First-principles data

double perovskite cesium sodium iron chloride in Fm-3m, #225, evaluated at temperature T = 300 K | r2SCAN+U+rVV10 | cutoff frequency for 50% of the phonon heat transport 36 cm-1 | cutoff frequency for 90% of the phonon heat transport 183 cm-1
Na2TeBr6 in R-3, #148, evaluated at temperature T = 300 K | r2SCAN+rVV10 | cutoff frequency for 50% of the phonon heat transport 28 cm-1 | cutoff frequency for 90% of the phonon heat transport 78 cm-1
La4O4Se3 in Amm2, #38, evaluated at temperature T = 600 K | DFT (r2SCAN) | cutoff frequency for 50% of the phonon heat transport 52 cm-1 | cutoff frequency for 90% of the phonon heat transport 291 cm-1
GeAsSe in Pnna, #52, evaluated at temperature T = 300 K | r2SCAN+rVV10 | cutoff frequency for 50% of the phonon heat transport 37 cm-1 | cutoff frequency for 90% of the phonon heat transport 105 cm-1
magnesium zinc sulfide (MgZnS2) in Pmn2_1, #31, evaluated at temperature T = 300 K | DFT (r2SCAN) | cutoff frequency for 50% of the phonon heat transport 53 cm-1 | cutoff frequency for 90% of the phonon heat transport 133 cm-1
palladium sulfide (Pd3S) in Cmcm, #63, evaluated at temperature T = 300 K | DFT (r2SCAN) | cutoff frequency for 50% of the phonon heat transport 45 cm-1 | cutoff frequency for 90% of the phonon heat transport 119 cm-1
Ge(TeO3)2 in P2_1/c, #14, evaluated at temperature T = 600 K | DFT (r2SCAN) | cutoff frequency for 50% of the phonon heat transport 46 cm-1 | cutoff frequency for 90% of the phonon heat transport 110 cm-1
barium calcium telluride (Ba2CaTe3) in P-3m1, #164, evaluated at temperature T = 600 K | r2SCAN+rVV10 | cutoff frequency for 50% of the phonon heat transport 46 cm-1 | cutoff frequency for 90% of the phonon heat transport 87 cm-1
BiSe2 (bismuth diselenide) in C2/m, #12, evaluated at temperature T = 300 K | r2SCAN+rVV10 | cutoff frequency for 50% of the phonon heat transport 26 cm-1 | cutoff frequency for 90% of the phonon heat transport 75 cm-1
CuAu-type InGaP2, evaluated at temperature T = 600 K | DFT (r2SCAN) | cutoff frequency for 50% of the phonon heat transport 59 cm-1 | cutoff frequency for 90% of the phonon heat transport 103 cm-1
As2TeSe6 in C2/m, #12, evaluated at temperature T = 300 K | r2SCAN+rVV10 | cutoff frequency for 50% of the phonon heat transport 36 cm-1 | cutoff frequency for 90% of the phonon heat transport 86 cm-1
defect chalcopyrite cadmium gallium telluride in I-4, #82, evaluated at temperature T = 300 K | r2SCAN+rVV10 | cutoff frequency for 50% of the phonon heat transport 28 cm-1 | cutoff frequency for 90% of the phonon heat transport 57 cm-1
Cu3SbSe4 in I-42m, at 300 K | DFT (r2SCAN) | cutoff frequency for 50% of the phonon heat transport 33 cm-1 | cutoff frequency for 90% of the phonon heat transport 82 cm-1
K4Al3Si3O12Cl in P-43n, at 300 K | DFT (r2SCAN) | cutoff frequency for 50% of the phonon heat transport 50 cm-1 | cutoff frequency for 90% of the phonon heat transport 384 cm-1
titanium nickel antimonide (Ti3Ni4Sb4) in I-42m, #121, evaluated at temperature T = 300 K | DFT (r2SCAN) | cutoff frequency for 50% of the phonon heat transport 54 cm-1 | cutoff frequency for 90% of the phonon heat transport 108 cm-1
NiSeO4 (nickel selenate) in Cmcm, #63, evaluated at temperature T = 600 K | r2SCAN+U | cutoff frequency for 50% of the phonon heat transport 79 cm-1 | cutoff frequency for 90% of the phonon heat transport 196 cm-1
hexagonal BaTcO3, evaluated at temperature T = 300 K | DFT (r2SCAN) | cutoff frequency for 50% of the phonon heat transport 59 cm-1 | cutoff frequency for 90% of the phonon heat transport 195 cm-1
orthorhombic Y2TiO5 in Pnma, at 300 K | DFT (r2SCAN) | cutoff frequency for 50% of the phonon heat transport 62 cm-1 | cutoff frequency for 90% of the phonon heat transport 177 cm-1
Sr3Cr2O6 in I4/mmm, at 300 K | r2SCAN+U | cutoff frequency for 50% of the phonon heat transport 78 cm-1 | cutoff frequency for 90% of the phonon heat transport 348 cm-1
Ba2GeSe4 in Ama2, #40, evaluated at temperature T = 600 K | r2SCAN+rVV10 | cutoff frequency for 50% of the phonon heat transport 25 cm-1 | cutoff frequency for 90% of the phonon heat transport 104 cm-1
PrP5 (praseodymium pentaphosphide) in P2_1/m, #11, evaluated at temperature T = 600 K | DFT (r2SCAN) | cutoff frequency for 50% of the phonon heat transport 53 cm-1 | cutoff frequency for 90% of the phonon heat transport 140 cm-1
CrOSe in C2/m, at 300 K | DFT (r2SCAN) | cutoff frequency for 50% of the phonon heat transport 63 cm-1 | cutoff frequency for 90% of the phonon heat transport 181 cm-1
intermetallic Th3Bi4 in I-43d, #220, evaluated at temperature T = 300 K | r2SCAN+rVV10 | cutoff frequency for 50% of the phonon heat transport 41 cm-1 | cutoff frequency for 90% of the phonon heat transport 93 cm-1
zirconium aluminum carbide (Zr3Al4C6) in R-3m, #166, evaluated at temperature T = 300 K | DFT (r2SCAN) | cutoff frequency for 50% of the phonon heat transport 148 cm-1 | cutoff frequency for 90% of the phonon heat transport 323 cm-1
Sr2PtSbO6 in C2/m, #12, evaluated at temperature T = 300 K | DFT (r2SCAN) | cutoff frequency for 50% of the phonon heat transport 55 cm-1 | cutoff frequency for 90% of the phonon heat transport 177 cm-1
orthorhombic MgSiN2 in Pna21, at 600 K | DFT (r2SCAN) | cutoff frequency for 50% of the phonon heat transport 119 cm-1 | cutoff frequency for 90% of the phonon heat transport 334 cm-1
Co2GeO3 in P-1, at 300 K | r2SCAN+U | cutoff frequency for 50% of the phonon heat transport 51 cm-1 | cutoff frequency for 90% of the phonon heat transport 152 cm-1
Ca3ZnON2 in P4/mmm, at 300 K | DFT (r2SCAN) | cutoff frequency for 50% of the phonon heat transport 91 cm-1 | cutoff frequency for 90% of the phonon heat transport 275 cm-1
lanthanum molybdenum nitride (LaMoN3) in R3c, #161, evaluated at temperature T = 600 K | DFT (r2SCAN) | cutoff frequency for 50% of the phonon heat transport 68 cm-1 | cutoff frequency for 90% of the phonon heat transport 379 cm-1
strontium nickel fluoride (SrNi2F8) in C2, #5, evaluated at temperature T = 600 K | r2SCAN+U | cutoff frequency for 50% of the phonon heat transport 57 cm-1 | cutoff frequency for 90% of the phonon heat transport 363 cm-1
ScAlCr2O6 in R3, at 300 K | r2SCAN+U | cutoff frequency for 50% of the phonon heat transport 101 cm-1 | cutoff frequency for 90% of the phonon heat transport 246 cm-1
magnesium aluminum selenide (MgAl2Se4) in R-3m, #166, evaluated at temperature T = 600 K | r2SCAN+rVV10 | cutoff frequency for 50% of the phonon heat transport 64 cm-1 | cutoff frequency for 90% of the phonon heat transport 118 cm-1